DFT results

| Formula | Space group | System | Theory | Result |
|---|---|---|---|---|
| Hg2AsF | P-6m2 | +0.75% isotropic strain within the (0001) plane | PBE+D3(BJ) | density of states within about 0.2 eV of the Fermi energy 0.271 states/eV per atom; avg. Fermi velocity vF 5.851 10⁵ m/s |
| intermetallic MgNb2 | P6_3/mmc | - | PW91 | V/N 18.4 A^3/atom |